{"compound": "AuAl2/InP (001) interface", "method": "r2SCAN", "specific interface energy γi [J/m2]": 0.704}
{"compound": "tetragonal ZrO2 (100) deposited on Cu2ZnSnS4 (100)", "method": "r2SCAN+rVV10", "ideal work of separation (W_sep) [J/m2]": 0.491, "minimum interfacial distance [Å]": 1.67, "interface dipole [eV]": -1.32}
{"compound": "ErAs (100) deposited on Ba3TiS5 (001)", "method": "r2SCAN+rVV10", "minimum interfacial distance [Å]": 2.55, "interface dipole [eV]": 0.347}
{"compound": "Zn2SnO4 (101) [spinel (111)] deposited on AlGaN2 (010) [wurtzite (10-10)]", "method": "r2SCAN+rVV10", "ideal work of separation (W_sep) [J/m2]": 2.18, "minimum interfacial distance [Å]": 1.86, "interface dipole [eV]": -1.01}